Calculated properties

At the r2SCAN+D3(BJ) level, BaCa3La2N4 (Pm) shows a mean distance from Ca to its 3 nearest neighbours of 2.461 Å and a mean distance from Ba to its 3 nearest neighbours of 2.676 Å.